Within LAK on r²SCAN geometries, an O atom (bonded to 1 In and 2 Ga; 2.97 Å from the defect) at an O vacancy (charge 0; the missing O was bonded to 1 In and 1 Ga; nearest metals In at 1.6 Å, Ga at 1.6 Å, In at 3.2 Å, Zn at 3.6 Å and Ga at 3.8 Å) in reduced-density amorphous InGaZnO4 (ρ = 4.75 g cm⁻³) (remark: such values missed their lab check; a learned potential made the glass) is found to have a C_Q(¹⁷O) of 5.78 MHz.